- Ba2Cu2CS (P-6m2): PET-MAD-S 1.6 (machine-learned potential) heat of formation -0.29 eV/atom
- Bi4SbO4I (C2/m): r²SCAN heat of formation -0.89 eV/atom